DFT results

Calculations on SiMe4 adsorbed on α-cristobalite SiO2(101) with 4.9 Si-CH3 per nm² (non-dissociative adsorption, θ = 0.61 nm⁻²) with ωB97M-V//r2SCAN+rVV10 (remark: not checked against measurements) yield a ΔE$_{ads}$ (negative means binding) of -0.35 eV.

Calculations on NF$_3$ adsorbed on Si(100)-(2×1) with one NH$_2$ and one H per dimer, all NH$_2$ on the same side of the row (non-dissociative adsorption, θ = 0.85 nm⁻²) with HSE06-D3//r2SCAN+rVV10 (remark: not checked against measurements; at best metastable, as a reacted form is lower in r2SCAN+rVV10) yield a ΔE$_{ads}$ (negative means binding) of -0.13 eV.